Simulation summary

Calculations on a Zn atom (bonded to 4 O; 3.88 Å from the defect) at an O vacancy with one H 3.0 Å away (charge -1; as H on metal; the missing O was bonded to 1 In and 3 Zn; the metals nearest to the vacant site are Zn at 1.4 Å, Zn at 1.5 Å, In at 2.1 Å, Zn at 2.5 Å and Zn at 3.2 Å) in non-crystalline In-Zn oxide of metal composition In:Zn = 1:3 with HSE06 on r2SCAN geometries (remark: such values missed their lab check; a learned potential made the glass; it may ionize in a larger cell; metals trap two of the electrons, and in HSE06 such forms are almost never as stable as charge +1) yield a C_Q(⁶⁷Zn) of 21.4 MHz.
With r2SCAN meta-GGA, we obtain for a Zn atom (bonded to 3 O at 1.84 to 1.97 Å) in non-crystalline In-Zn oxide of metal composition In:Zn = 1:5 (non-defective cell, melt-quench realization 6) (remark: such values missed their lab check; a learned potential made the glass) a C_Q(⁶⁷Zn) of 51.4 MHz and a quadrupole asymmetry parameter η of 0.56.
Calculations on a Zn atom (bonded to 4 O; 3.56 Å from the defect) at an O vacancy holding one H (charge +1; as H on metal; the missing O was bonded to 5 Zn; nearest metals Zn at 1.9 Å, Zn at 2.3 Å, Zn at 2.3 Å, Zn at 2.4 Å and Zn at 2.7 Å) in non-crystalline Ga-Zn oxide of metal composition Ga:Zn = 1:5 with HSE06 on r2SCAN geometries (remark: such values missed their lab check; a learned potential made the glass) yield a C_Q(⁶⁷Zn) of -22.5 MHz.
With HSE06 on r2SCAN geometries, we obtain for a Zn atom (bonded to 4 O; 3.88 Å from the defect) at an O vacancy holding one H (charge +1; as H on metal; the missing O was bonded to 4 Zn; nearest metals Zn at 1.8 Å, Zn at 2.1 Å, Zn at 2.7 Å, Zn at 2.8 Å and Ga at 3.5 Å) in In-Ga-Zn oxide (amorphous, 1:3:6 metal atomic ratio) (remark: such values missed their lab check; a learned potential made the glass) a C_Q(⁶⁷Zn) of 17.2 MHz.
With r2SCAN meta-GGA, we obtain for a Zn atom (bonded to 5 O; 3.43 Å from the defect) at an O vacancy (charge +2; the missing O was bonded to 3 In; nearest metals In at 1.9 Å, In at 2.2 Å, In at 2.5 Å, In at 3.0 Å and In at 3.2 Å) in non-crystalline In-Zn oxide of metal composition In:Zn = 2:1 (remark: such values missed their lab check; a learned potential made the glass) a C_Q(⁶⁷Zn) of 26.4 MHz and a quadrupole asymmetry parameter η of 0.27.
With HSE06 on r2SCAN geometries, we obtain for a Zn atom (bonded to 4 O; 3.55 Å from the defect) at an O vacancy holding one H (charge +1; as H on metal; the missing O was bonded to 1 In and 2 Ga; nearest metals Ga at 1.6 Å, In at 2.5 Å, Ga at 2.8 Å, Ga at 2.8 Å and In at 3.2 Å) in In-Ga-Zn oxide (amorphous, 2:3:1 metal atomic ratio) (remark: such values missed their lab check; a learned potential made the glass; includes a lasting rearrangement of the glass) a C_Q(⁶⁷Zn) of 36.3 MHz.
With HSE06 on r2SCAN geometries, we obtain for a Zn atom (bonded to 4 O at 1.91 to 2.11 Å) in amorphous Ga-Zn oxide (Ga:Zn = 1:1) (defect-free, quenched sample 5) (remark: such values missed their lab check; a learned potential made the glass) a C_Q(⁶⁷Zn) of 33.5 MHz.
With LAK on r2SCAN geometries, we obtain for a Zn atom (bonded to 4 O; 2.44 Å from the defect) at interstitial H (charge -1; as a hydroxyl; nearest metals Zn at 2.4 Å, Ga at 2.5 Å, In at 2.6 Å, Zn at 2.7 Å and Zn at 2.7 Å) in In-Ga-Zn oxide (amorphous, 1:4:1 metal atomic ratio) (remark: such values missed their lab check; a learned potential made the glass; it may ionize in a larger cell; metals trap two of the electrons, and in HSE06 such forms are almost never as stable as charge +1) a C_Q(⁶⁷Zn) of -43.7 MHz.
With HSE06 on r2SCAN geometries, we obtain for a Zn atom (bonded to 4 O; 3.98 Å from the defect) at an O vacancy holding two H (charge +2; as one H on metal and a hydroxyl; the missing O was bonded to 2 In and 1 Zn; nearest metals Zn at 1.9 Å, In at 2.0 Å, In at 2.0 Å, In at 3.2 Å and Zn at 3.9 Å) in non-crystalline In-Zn oxide of metal composition In:Zn = 1:2 (remark: such values missed their lab check; a learned potential made the glass) a C_Q(⁶⁷Zn) of -18.3 MHz.
With r2SCAN meta-GGA, we obtain for a Zn atom (bonded to 5 O; to 4 O without the defect; 2.66 Å from the defect) at interstitial H (charge -1; as a hydroxyl; nearest metals Zn at 2.3 Å, Zn at 2.7 Å, Zn at 2.7 Å, Ga at 2.8 Å and In at 2.8 Å) in In-Ga-Zn oxide (amorphous, 1:1:4 metal atomic ratio) (remark: such values missed their lab check; a learned potential made the glass; metals trap two of the electrons, and in HSE06 such forms are almost never as stable as charge +1; includes a lasting rearrangement of the glass; the sign means little, as η is near 1) a C_Q(⁶⁷Zn) of -9.6 MHz and a quadrupole asymmetry parameter η of 0.97.
Calculations on a Zn atom (bonded to 4 O; 2.49 Å from the defect) at interstitial H (charge -1; as a hydroxyl; nearest metals Zn at 2.3 Å, Zn at 2.4 Å, In at 2.4 Å, Zn at 2.5 Å and Ga at 3.3 Å) in In-Ga-Zn oxide (amorphous, 2:1:2 metal atomic ratio) with HSE06 on r2SCAN geometries (remark: such values missed their lab check; a learned potential made the glass; it may ionize in a larger cell; metals trap two of the electrons, and in HSE06 such forms are almost never as stable as charge +1; the sign means little, as η is near 1) yield a C_Q(⁶⁷Zn) of -17.7 MHz.
With LAK on r2SCAN geometries, we obtain for a Zn atom (bonded to 4 O; 3.23 Å from the defect) at an O vacancy (charge +2; the missing O was bonded to 4 Zn; nearest metals Zn at 2.4 Å, Zn at 2.5 Å, Zn at 2.7 Å, Zn at 2.8 Å and Zn at 3.2 Å) in amorphous Ga-Zn oxide (Ga:Zn = 1:2) (remark: such values missed their lab check; a learned potential made the glass) a C_Q(⁶⁷Zn) of 19.1 MHz.